With vdW-DF2, we obtain for Cr₂Ga₂Se₃S₃ (No. 8) a ΔEf of -0.67 eV/atom.

With LDA, we obtain for MgGe₂O₃ (No. 12) a ΔEf of -1.81 eV/atom.

With PET-MAD-S 1.6 (machine-learned potential), we obtain for W4Mo3C7 (P-6m2) a ΔEf of -0.21 eV/atom.

With AM05, we obtain for La6GaSn2 (P-62m) (remark: doubtful: it includes the strain energy of another functional's geometry) a ΔEf of -0.52 eV/atom.

Calculations on Sn₂HgBi₂ (No. 2) with optB86b-vdW (remark: doubtful: it includes the strain energy of another functional's geometry) yield a ΔEf of 0.03 eV/atom.

With PET-MAD-S 1.6 (machine-learned potential), we obtain for ordered AgTe₀.₅S₀.₅ (No. 36) a ΔEf of -0.06 eV/atom.

Calculations on Ba₄LaO₅ (No. 79) with PBEsol yield a ΔEf of -2.69 eV/atom.

Calculations on CaPdCuZn (No. 160) with PET-OMat-S (machine-learned potential) yield a ΔEf of -0.41 eV/atom.